{"compound": "Mn4Fe", "space_group": "I4/m", "method": "rMS-RPBEl", "average DOS within approximately ±0.4 eV of the Fermi level [states/eV per atom]": 1.353, "spin polarization around the Fermi energy [%]": 47.81, "maximum local spin moment [μ_B]": 2.242}
{"compound": "Al2MgSe4", "space_group": "#82", "method": "PBEsol", "average electron effective mass [m_0]": 0.24}
{"compound": "NiMnPdCo", "space_group": "#160", "system": "1 + 1 superlattice", "method": "HSE06", "remark": "doubtful: it relaxed to a cell whose proportions differ from the given one's by over 8%", "ΔEf [eV/atom]": -0.22}
{"compound": "CdBr2", "system": "sheet, two layers, turned 180°, Br over Br", "method": "PBEsol+D3", "calculated lowest direct band-gap energy E_dir [eV]": 3.049}
{"compound": "CaSrGe2O6", "space_group": "#123", "system": "1 + 1 superlattice", "method": "PBEsol", "ΔEf [eV/atom]": -2.30}
{"compound": "ErHCl", "system": "atomically thin sheet", "method": "rVV10", "ΔEf [eV/atom]": -1.59}
{"compound": "PtPdV6", "space_group": "#115", "system": "2 + 2 superlattice", "method": "GAM", "ΔEf [eV/atom]": -0.14}
{"compound": "RhRuMoW", "space_group": "#99", "system": "3 + 3 superlattice", "method": "LDA", "remark": "doubtful: it includes the strain energy of another functional's geometry", "ΔEf [eV/atom]": -0.06}
{"compound": "Zn2FeMnZr4", "space_group": "#123", "system": "1 + 1 superlattice", "method": "AM05", "R(589 nm) [%]": 56.39, "RI at 589 nm": 3.511, "extinction coefficient at 589 nm": 3.443, "RI at 193 nm": 1.138, "extinction coefficient at 193 nm": 2.268}
{"compound": "W", "space_group": "Im-3m", "method": "LDA", "bulk modulus B0 [GPa]": 337, "measured": "bulk modulus 307 GPa"}
{"compound": "AlGaN2", "space_group": "P3m1", "system": "3 + 3 superlattice", "method": "PBEsol", "θD from elastic constants [K]": 726.1}
{"compound": "Ca2SiGeO6", "space_group": "#225", "system": "1 + 1 superlattice", "method": "r2SCAN", "V/N [Å3/atom]": 9.7}